First-principles data

1. C18H12Br4 (P-1): PET-OMAD-S+D3(BJ) (machine-learned potential) volume 12 Å³ per atom